DFT results

PW91 run on GeHfO4 in P-6m2 finished: mean electron mass = 0.95 electron masses
DFT-LDA run on Al2PAs in R3m finished: mean electron mass = 0.32 electron masses
MS2 run on InSbO4 in P3121 finished: mean electron mass = 0.33 electron masses
WC run on SnTiCa2O6 in P4/mmm finished: mean electron mass = 0.62 electron masses
GGA-PBEsol run on NbTa3N4O4 in Cm finished: mean electron mass = 1.20 electron masses
GGA-PBE run on layered perovskite Ta2SrLi2O7 in I4/mmm, -1.5% uniaxial strain parallel to [001] finished: mean electron mass = 0.43 electron masses
GGA-PBEsol run on LiSbTe2 in R-3m finished: mean electron mass = 0.15 electron masses
GGA-PBEsol run on SnTiMg2O6 in R3, (10-10)-plane biaxial strain: -3.6%, cell clamped out of plane finished: mean electron mass = 0.87 electron masses